{"compound": "OH⁻-induced Si–Si bond breaking in water at a SiH(OH)-Si edge position of the H-passivated Si10 cage mimicking Si(100)", "system": "associative attack at 1 molar etchant, with 3 more water molecules included explicitly", "method": "r²SCAN-D4/SMD//B3LYP-D4", "remark": "this method missed its lab check", "relative Gibbs energy of the pre-reactive complex (25 °C, separated reactants as zero) [kJ/mol]": -25.4, "ΔG‡(TS1) vs. separated reactants (Si–O formation + H transfer, 25 °C) [kJ/mol]": 34.7, "Gibbs free energy of the first intermediate (adduct) relative to the separated reactants at 25 °C [kJ/mol]": 1.4, "free energy of the Si–Si cleavage transition state TS2 at 25 °C relative to the reactants at infinite separation [kJ/mol]": 17.3, "Gibbs free energy change at 25 °C from the separated reactants to the second intermediate, with the bond broken and a new group bonded to the central atom [kJ/mol]": -24.6, "TS3 free energy referenced to the free reactants (H transfer, 25 °C) [kJ/mol]": -22.1}
{"compound": "aqueous cleavage of the Si-H bond of Si-H at a corner of a ten-atom cage cut from silicon and capped with H, as on a (111) face (a cluster model of silicon) by OH⁻", "system": "associative attack at 1 molar etchant, with 3 more water molecules included explicitly", "method": "LC-ωPBE-D3(BJ)/SMD//B3LYP-D4", "remark": "this method missed its lab check", "relative Gibbs energy of the pre-reactive complex (25 °C, separated reactants as zero) [kJ/mol]": 30.6, "activation free energy from the separated reactants to the first transition state (Si–O bond formation) at 25 °C [kJ/mol]": 68.9, "ΔG(separated reactants → intermediate adduct) at 25 °C [kJ/mol]": 48.7, "TS2 free energy referenced to the infinitely separated reactants (Si–H bond rupture and 2-fold H transfer, 25 °C) [kJ/mol]": 107.8, "Gibbs free energy of the product complex relative to the separated reactants at 25 °C [kJ/mol]": -49.5}
{"compound": "Zr–O bond cleavage by HF in the zirconium silicate cluster model Zr(OH)3-OSi(OH)3 in aqueous solution", "system": "3 extra explicit H2O, [etchant] = 1 M, incoming ligand coordinates to the metal first", "method": "LC-ωPBE-D3(BJ)/SMD//B3LYP-D4", "remark": "this method missed its lab check; includes the metal's uptake of water; the metal may hold too few waters; forms with a further bridge, which can be much lower, were left out", "relative Gibbs energy of the pre-reactive complex (25 °C, separated reactants as zero) [kJ/mol]": -43.8, "activation free energy from the separated reactants to the first transition state (Zr–F bond formation) at 25 °C [kJ/mol]": -5.1, "G_rel of the 1st intermediate (intact bond, new metal-bound group other than H2O, T = 25 °C, referenced to separated reactants) [kJ/mol]": -77.6, "ΔG‡ of TS2 (2 H transfers) measured from the separated reactants at 25 °C [kJ/mol]": -29.9, "free energy of intermediate 2, with the bond unbroken and a new non-aqua ligand on the metal centre, relative to the isolated reactants at 25 °C [kJ/mol]": -37.9, "Gibbs free energy change from the isolated reactants to transition state 3 (zirconium–oxygen bond scission) at 25 °C [kJ/mol]": -23.9}
{"compound": "Ge-H bond oxidation by aqueous HO2⁻ (SiGe cluster model GeH2(SiH3)-H)", "system": "one-step oxidation, [etchant] = 1 M, 3 extra explicit H2O", "method": "LC-ωPBE-D3(BJ)/SMD//B3LYP-D4", "remark": "this method missed its lab check", "relative Gibbs energy of the pre-reactive complex (25 °C, separated reactants as zero) [kJ/mol]": 32.6, "transition-state free energy relative to infinitely separated reactants at 25 °C (Ge–O and H–O bonds form as Ge–H and O–O bonds break) [kJ/mol]": 161.0, "Gibbs free energy of the product complex relative to the separated reactants at 25 °C [kJ/mol]": -334.8}
{"compound": "Si–Ge bond cleavage in SiH2(GeH3)-GeH3 (a cluster model of SiGe) by aqueous F⁻ in the presence of NH4⁺", "system": "with 3 extra waters treated explicitly, 1 mol L⁻¹ preassembled etchant, direct pathway involving no adduct", "method": "LC-ωPBE-D3(BJ)/SMD//B3LYP-D4", "remark": "this method missed its lab check", "relative Gibbs energy of the pre-reactive complex (25 °C, separated reactants as zero) [kJ/mol]": 27.3, "Gibbs energy of the first intermediate relative to the separated reactants (with the bond broken and a new group on the center, 25 °C) [kJ/mol]": 94.1, "Gibbs free energy change at 25 °C from the separated reactants to the second intermediate, with the bond broken and a new group bonded to the central atom [kJ/mol]": 95.0, "TS3 free energy referenced to the free reactants (H transfer, 25 °C) [kJ/mol]": 98.4, "Gibbs free energy of the product complex relative to the separated reactants at 25 °C [kJ/mol]": -5.1}
{"compound": "breaking of the Mo-O bond in a cluster model of MoO3, MoO2(OH)-OMoO2OH, on reaction with H2PO4⁻ in the aqueous phase", "system": "3 extra explicit H2O, [etchant] = 1 M, incoming ligand coordinates to the metal first", "method": "ωB97M-V/SMD//B3LYP-D4", "remark": "this method missed its lab check; includes the metal's uptake of water; the metal may hold too few waters; forms with a further bridge, which can be much lower, were left out", "relative Gibbs energy of the pre-reactive complex (25 °C, separated reactants as zero) [kJ/mol]": -26.0, "ΔG‡(TS1) vs. separated reactants (Mo–O formation + H transfer, 25 °C) [kJ/mol]": -25.4, "free energy at 25 °C of the intermediate with the bond unbroken and a new non-aqua ligand on the metal centre, relative to the isolated reactants [kJ/mol]": -38.4, "Gibbs free energy of the product complex relative to the separated reactants at 25 °C [kJ/mol]": -19.4}
{"compound": "aqueous cleavage of the Si-Si bond of SiH3-SiH3 (a cluster model of silicon) by water (helped by H3PO4)", "system": "3 more waters included explicitly, 1 mol dm⁻³ etchant, proceeds directly with no adduct", "method": "ωB97M-V/C-PCM//B3LYP-D4", "remark": "this method missed its lab check", "relative Gibbs energy of the pre-reactive complex (25 °C, separated reactants as zero) [kJ/mol]": 34.3, "Gibbs free energy of TS1 (Si–O formation, Si–Si cleavage and H transfer) relative to the separated reactants at 25 °C [kJ/mol]": 151.4, "G(intermediate) − G(separated reactants) at 25 °C (bond broken, new group on the center) [kJ/mol]": 133.2, "ΔG‡ of TS2 (3 H transfers) measured from the separated reactants at 25 °C [kJ/mol]": 143.0, "Gibbs free energy of the product complex relative to the separated reactants at 25 °C [kJ/mol]": -49.0}
{"compound": "the aqueous cleavage of the Si-Si bond of SiH(SiH3)2-SiH3 (a cluster model of silicon) by HF with H3O⁺", "system": "3 further explicit waters, etchant at 1 mol/L, its parts already together, associative path", "method": "ωB97M-V/C-PCM//B3LYP-D4", "remark": "this method missed its lab check", "relative Gibbs energy of the pre-reactive complex (25 °C, separated reactants as zero) [kJ/mol]": 39.0, "free energy of TS1 with respect to the isolated reactants at 25 °C (Si–F formation with 4 H transfers) [kJ/mol]": 169.0, "ΔG(separated reactants → intermediate adduct) at 25 °C [kJ/mol]": 174.1, "relative Gibbs free energy of transition state 2 at 25 °C (Si–Si bond cleavage and H transfer, separated reactants taken as zero) [kJ/mol]": 171.1, "Gibbs free energy of the product complex relative to the separated reactants at 25 °C [kJ/mol]": -26.5}
{"compound": "breaking of the Ga-As bond in a cluster model of GaAs, Ga(OH)2(H2O)-AsH2, on reaction with OH⁻ in the aqueous phase", "system": "no further explicit waters, etchant at 1 mol/L, hydrolysis", "method": "ωB97M-V/SMD//B3LYP-D4", "remark": "this method missed its lab check; includes the metal's uptake of water; the metal may hold too few waters; with so few waters the separated reactants lie too high, so the etchant seems too reactive", "relative Gibbs energy of the pre-reactive complex (25 °C, separated reactants as zero) [kJ/mol]": -87.9, "G(TS1) − G(separated reactants) for Ga-O formation and Ga-As cleavage at 25 °C [kJ/mol]": 0.5, "Gibbs energy of the intermediate relative to the separated reactants (with the bond broken and no new group other than water on the metal, 25 °C) [kJ/mol]": -16.7, "Gibbs free energy of the product complex relative to the separated reactants at 25 °C [kJ/mol]": -91.1}
{"compound": "aqueous oxidation of the Si-Si bond of SiH(OSiH3)(SiH3)-SiH3 (a cluster model of silicon's native oxide) by peracetic acid", "system": "stepwise oxidation mechanism, 3 additional explicit waters, etchant concentration 1 mol/L", "method": "ωB97M-V/C-PCM//B3LYP-D4", "remark": "this method missed its lab check", "relative Gibbs energy of the pre-reactive complex (25 °C, separated reactants as zero) [kJ/mol]": 34.6, "free energy of TS1 with respect to the isolated reactants at 25 °C (Si–O formation with 2 H transfers) [kJ/mol]": 78.0, "ΔG(separated reactants → intermediate adduct) at 25 °C [kJ/mol]": 69.7, "G(TS2) − G(separated reactants) at 25 °C (TS2: Si–O formation, Si–Si and O–O cleavage) [kJ/mol]": 103.4, "Gibbs free energy of the product complex relative to the separated reactants at 25 °C [kJ/mol]": -502.2}
{"compound": "reaction of H3O⁺(aq) with the SiO2 model cluster Si(OH)3-OSi(OH)3 that hydrolyzes the Si–O bond", "system": "associative attack at 1 molar etchant, with 4 more water molecules included explicitly", "method": "r²SCAN-D4/SMD//B3LYP-D4", "remark": "this method missed its lab check; probably too high, as the hydronium must stay beside the bond", "relative Gibbs energy of the pre-reactive complex (25 °C, separated reactants as zero) [kJ/mol]": 3.6, "activation free energy from the separated reactants to the first transition state (Si–O bond formation) at 25 °C [kJ/mol]": 61.6, "Gibbs free energy of the first intermediate (adduct) relative to the separated reactants at 25 °C [kJ/mol]": 53.9, "Gibbs free energy change from the separated reactants to the second intermediate, an adduct, at 25 °C [kJ/mol]": 69.0, "Gibbs free energy of the third intermediate (adduct) relative to the separated reactants at 25 °C [kJ/mol]": 75.2, "free energy of the Si–O bond-breaking transition state TS4 relative to the isolated reactants at 25 °C [kJ/mol]": 76.9}
{"compound": "In–Sb bond oxidation in InCl2(H2O)-SbH2 (InSb cluster model) by aqueous H2O2", "system": "stepwise oxidation mechanism, 3 additional explicit waters, etchant concentration 1 mol/L", "method": "PBE0-D3(BJ)/SMD//B3LYP-D4", "remark": "this method missed its lab check; includes the metal's uptake of water; the metal may hold too few waters", "relative Gibbs energy of the pre-reactive complex (25 °C, separated reactants as zero) [kJ/mol]": 5.2, "Gibbs energy of the first transition state relative to the separated reactants (Sb-O forms, O-O breaks and 3 H transfers, 25 °C) [kJ/mol]": 92.4, "Gibbs energy of the first intermediate relative to the separated reactants (with the bond whole and no new group other than water on the metal after the oxidant has split, 25 °C) [kJ/mol]": -205.4, "ΔG‡ of TS2 (2 H transfers) measured from the separated reactants at 25 °C [kJ/mol]": -206.5, "Gibbs energy of the second intermediate relative to the separated reactants (with the bond whole and no new group other than water on the metal after the oxidant has split, 25 °C) [kJ/mol]": -238.6, "Gibbs free energy of the product complex relative to the separated reactants at 25 °C [kJ/mol]": -264.7}
{"compound": "Si(OH)3-OB(OH)2 + HF2⁻ reaction in water (Si–O cleavage, borosilicate glass cluster model)", "system": "associative attack at 1 molar etchant, with 3 more water molecules included explicitly", "method": "r²SCAN-D4/SMD//B3LYP-D4", "remark": "this method missed its lab check", "relative Gibbs energy of the pre-reactive complex (25 °C, separated reactants as zero) [kJ/mol]": -4.3, "activation free energy from the separated reactants to the first transition state (Si–F bond formation) at 25 °C [kJ/mol]": 27.8, "Gibbs free energy of the first intermediate (adduct) relative to the separated reactants at 25 °C [kJ/mol]": 12.5, "ΔG of TS2 vs. separated reactants (H transfer, 25 °C) [kJ/mol]": 19.1, "Gibbs free energy change from the separated reactants to the second intermediate, an adduct, at 25 °C [kJ/mol]": 17.3, "Gibbs free energy change from the isolated reactants to transition state 3 (silicon–oxygen bond scission) at 25 °C [kJ/mol]": 26.0}
{"compound": "NH2OH-induced Si-O bond rupture in the Si(OH)F2-OSiH3 cluster model of SiO2 in aqueous media with the reagent's O as the donor atom", "system": "associative attack at 1 molar etchant, with 3 more water molecules included explicitly", "method": "DLPNO-CCSD(T)/CBS//B3LYP-D4 plus ωB97M-V/SMD solvation", "remark": "this method missed its lab check", "relative Gibbs energy of the pre-reactive complex (25 °C, separated reactants as zero) [kJ/mol]": 14.4, "activation free energy from the separated reactants to the first transition state (Si–O bond formation) at 25 °C [kJ/mol]": 29.3, "Gibbs free energy of the first intermediate (adduct) relative to the separated reactants at 25 °C [kJ/mol]": 3.7, "Gibbs free energy of TS2 (Si–O bond formation) relative to the separated reactants at 25 °C [kJ/mol]": 45.8, "Gibbs free energy change from the separated reactants to the second intermediate, an adduct, at 25 °C [kJ/mol]": 41.4, "Gibbs energy ΔG of transition state 3 (involving 3 hydrogen transfers) at 25 °C referenced to the reactants at infinite separation [kJ/mol]": 77.9}
{"compound": "aqueous cleavage of the Si-H bond of Si(SiH3)(CH3)(OH)-H (a cluster model of silicon with carbon) by OH⁻", "system": "associative attack at 1 molar etchant, with 3 more water molecules included explicitly", "method": "LC-ωPBE-D3(BJ)/SMD//B3LYP-D4", "remark": "this method missed its lab check", "relative Gibbs energy of the pre-reactive complex (25 °C, separated reactants as zero) [kJ/mol]": -3.4, "activation free energy from the separated reactants to the first transition state (Si–O bond formation) at 25 °C [kJ/mol]": 52.6, "ΔG(separated reactants → intermediate adduct) at 25 °C [kJ/mol]": 35.7, "TS2 free energy referenced to the infinitely separated reactants (Si–H bond rupture and 2-fold H transfer, 25 °C) [kJ/mol]": 56.4, "Gibbs free energy of the product complex relative to the separated reactants at 25 °C [kJ/mol]": -75.4}
{"compound": "the aqueous oxidation of the Si-H bond of SiH(SiH3)2-H (a cluster model of silicon) by HO2⁻", "system": "1 further explicit water, etchant at 1 mol/L, multistep oxidation", "method": "LC-ωPBE-D3(BJ)/SMD//B3LYP-D4", "remark": "this method missed its lab check; with so few waters the separated reactants lie too high, so the etchant seems too reactive", "relative Gibbs energy of the pre-reactive complex (25 °C, separated reactants as zero) [kJ/mol]": 31.5, "ΔG(separated reactants → intermediate adduct) at 25 °C [kJ/mol]": 19.2, "ΔG‡ of TS2 measured from the separated reactants at 25 °C (H–O formation with Si–H and O–O scission) [kJ/mol]": 95.2, "Gibbs free energy of the product complex relative to the separated reactants at 25 °C [kJ/mol]": -412.2}
{"compound": "aqueous cleavage of the Sn-O bond of Sn(OH)3-OGa(OH)2(H2O) (a cluster model of an oxide of In, Ga, Zn or Sn, such as IGZO or ITO) by HF", "system": "3 extra explicit H2O, [etchant] = 1 M, incoming ligand coordinates to the metal first", "method": "ωB97M-V/SMD//B3LYP-D4", "remark": "this method missed its lab check; includes the metal's uptake of water; the metal may hold too few waters; forms with a further bridge, which can be much lower, were left out", "relative Gibbs energy of the pre-reactive complex (25 °C, separated reactants as zero) [kJ/mol]": -62.3, "activation free energy from the separated reactants to the first transition state (Sn–F bond formation) at 25 °C [kJ/mol]": -19.4, "free energy at 25 °C of the intermediate with the bond unbroken and a new non-aqua ligand on the metal centre, relative to the isolated reactants [kJ/mol]": -92.5, "ΔG_TS2 relative to the free reactants (Sn-O breaking, T = 25 °C) [kJ/mol]": -39.7, "Gibbs free energy of the product complex relative to the separated reactants at 25 °C [kJ/mol]": -79.9}
{"compound": "aqueous cleavage of the Si-As bond of SiH2(OH)-AsH2 (a cluster model of arsenic-doped silicon) by water", "system": "in neat water with 3 additional explicit waters, direct route without adduct formation", "method": "ωB97M-V/C-PCM//B3LYP-D4", "remark": "this method missed its lab check", "relative Gibbs energy of the pre-reactive complex (25 °C, separated reactants as zero) [kJ/mol]": 16.3, "free energy of TS1 with respect to the isolated reactants at 25 °C (Si–O bond forming, Si–As bond breaking, hydrogen transfer) [kJ/mol]": 76.5, "G(intermediate) − G(separated reactants) at 25 °C (bond broken, new group on the center) [kJ/mol]": 50.1, "Gibbs free energy of the product complex relative to the separated reactants at 25 °C [kJ/mol]": -52.4}
{"compound": "H3PO4-assisted hydrolysis of the Si–O bond in the silicon oxynitride cluster model Si(NHSiH3)2(OH)-OSiH3 in aqueous solution", "system": "associative attack at 1 molar etchant, with 3 more water molecules included explicitly", "method": "LC-ωPBE-D3(BJ)/SMD//B3LYP-D4", "remark": "this method missed its lab check", "relative Gibbs energy of the pre-reactive complex (25 °C, separated reactants as zero) [kJ/mol]": 35.8, "activation free energy from the separated reactants to the first transition state (Si–O bond formation) at 25 °C [kJ/mol]": 65.8, "Gibbs free energy of the first intermediate (adduct) relative to the separated reactants at 25 °C [kJ/mol]": 29.4, "Gibbs free energy change from the separated reactants to the second intermediate, an adduct, at 25 °C [kJ/mol]": 31.4, "Gibbs free energy of the third intermediate (adduct) relative to the separated reactants at 25 °C [kJ/mol]": 49.6, "free energy of the Si–O bond-breaking transition state TS4 relative to the isolated reactants at 25 °C [kJ/mol]": 62.6}
{"compound": "the aqueous cleavage of the Ga-P bond of Ga(OH)2(H2O)-PH2 (a cluster model of GaP) by OH⁻", "system": "2 further explicit waters, etchant at 1 mol/L, hydrolysis", "method": "DLPNO-CCSD(T)/CBS//B3LYP-D4 plus ωB97M-V/SMD solvation", "remark": "this method missed its lab check; includes the metal's uptake of water; the metal may hold too few waters", "relative Gibbs energy of the pre-reactive complex (25 °C, separated reactants as zero) [kJ/mol]": -65.3, "G(TS1) − G(separated reactants) for Ga-O formation and Ga-P cleavage at 25 °C [kJ/mol]": 35.2, "Gibbs energy of the intermediate relative to the separated reactants (with the bond broken and no new group other than water on the metal, 25 °C) [kJ/mol]": 10.9, "ΔG of TS2 vs. separated reactants (H transfer, 25 °C) [kJ/mol]": 11.2, "Gibbs free energy of the product complex relative to the separated reactants at 25 °C [kJ/mol]": -69.8}
{"compound": "combined attack of H3PO4(aq) and H3O⁺(aq) that cleaves the Si–N bond in silicon nitride modeled as the cluster Si(NH2)3-NH2", "system": "3 extra explicit H2O, [preassociated etchant] = 1 M, associative mechanism", "method": "r²SCAN-D4/SMD//B3LYP-D4", "remark": "this method missed its lab check", "relative Gibbs energy of the pre-reactive complex (25 °C, separated reactants as zero) [kJ/mol]": -60.6, "activation free energy from the separated reactants to the first transition state (Si–O bond formation) at 25 °C [kJ/mol]": -44.0, "Gibbs free energy of the first intermediate (adduct) relative to the separated reactants at 25 °C [kJ/mol]": -78.8, "Gibbs free energy change from the separated reactants to the second intermediate, an adduct, at 25 °C [kJ/mol]": -67.8, "ΔG‡ of TS2 (4 H transfers) measured from the separated reactants at 25 °C [kJ/mol]": -73.4, "Gibbs free energy of the third intermediate (adduct) relative to the separated reactants at 25 °C [kJ/mol]": -144.2}
{"compound": "Ga–Sb bond cleavage in Ga(OH)2(H2O)-SbH2 (a cluster model of GaSb) by HBr in aqueous solution", "system": "with 3 extra waters treated explicitly, 1 mol L⁻¹ preassembled etchant, direct pathway involving no adduct", "method": "LC-ωPBE-D3(BJ)/SMD//B3LYP-D4", "remark": "this method missed its lab check; includes the metal's uptake of water; the metal may hold too few waters", "relative Gibbs energy of the pre-reactive complex (25 °C, separated reactants as zero) [kJ/mol]": -29.4, "Gibbs free energy change from the isolated reactants to the first transition state, which involves hydrogen transfer, at 25 °C [kJ/mol]": 47.7, "free-energy change at 25 °C from the separated reactants to the intermediate with the bond unbroken and no new group besides water on the metal [kJ/mol]": 11.0, "Gibbs energy of the second transition state relative to the separated reactants (Ga-Br forms and Ga-Sb breaks, 25 °C) [kJ/mol]": 30.9, "Gibbs free energy of the product complex relative to the separated reactants at 25 °C [kJ/mol]": -22.5}
{"compound": "aqueous cleavage of the Si-O bond of Si(CH3)3-OSi(OH)3 (a cluster model of a silylated oxide or low-k film) by H2SO4", "system": "with 3 extra waters treated explicitly, 1 mol L⁻¹ preassembled etchant, direct pathway involving no adduct", "method": "PBE0-D3(BJ)/SMD//B3LYP-D4", "remark": "this method missed its lab check", "relative Gibbs energy of the pre-reactive complex (25 °C, separated reactants as zero) [kJ/mol]": 12.1, "transition-state free energy relative to infinitely separated reactants at 25 °C (new Si–O bond forms as old Si–O bond breaks, with 2 H transfers) [kJ/mol]": 105.6, "Gibbs free energy of the product complex relative to the separated reactants at 25 °C [kJ/mol]": 20.1}
{"compound": "aqueous cleavage of the Si-N bond of Si(OPO(OH)2)(OH)2-NHSiH3 (a cluster model of nitride in phosphoric acid) by acid hydrolysis with H3O⁺", "system": "associative attack at 1 molar etchant, with 3 more water molecules included explicitly", "method": "ωB97M-V/SMD//B3LYP-D4", "remark": "this method missed its lab check", "relative Gibbs energy of the pre-reactive complex (25 °C, separated reactants as zero) [kJ/mol]": 13.4, "activation free energy from the separated reactants to the first transition state (Si–O bond formation) at 25 °C [kJ/mol]": 22.9, "Gibbs free energy of the first intermediate (adduct) relative to the separated reactants at 25 °C [kJ/mol]": 1.9, "ΔG of TS2 vs. separated reactants (H transfer, 25 °C) [kJ/mol]": 9.4, "Gibbs free energy change from the separated reactants to the second intermediate, an adduct, at 25 °C [kJ/mol]": 1.6, "Gibbs free energy change from the isolated reactants to transition state 3 (silicon–nitrogen bond scission) at 25 °C [kJ/mol]": 19.9}